Computed values

a-GeS$_{2}$, reaction S-S + HF → S-F + H-S of one molecule with one S-S bond, at one 2.05 Å bond picked for a low transition state and as typical, with the attacked S bonded to 1 S and 1 Ge, and the leaving S to 1 S and 1 Ge at an angle of 100° to the bond / PBE0-D3(BJ) on r2SCAN+rVV10 geometries (remark: a learned potential made the glass) / computed band gap at Γ of the host cell before the molecule is added 3.29 eV / computed reactant-state energy gap of the cell at the Gamma point (molecule alongside) 3.30 eV / computed product-state energy gap of the cell at the Gamma point 3.38 eV